When henmilite (Ca2Cu[B(OH)4]2(OH)4) (P-1) is calculated with HSE06, the computed band gap is 4.39 eV.
We ran r2SCAN on rhombohedral CdGa4P4S (R3m) and found that its computed band gap is 1.91 eV.